Computed values

Within r2SCAN+rVV10, H2S adsorbed on bare IrO2(110) (coverage 0.83 per nm², intact) (remark: the thin slab distorts; at best metastable, as a reacted form is lower in r2SCAN+rVV10) is found to have a net Bader charge of the adsorbate of 0.30 e and an adsorbate-induced work function change of -0.63 eV.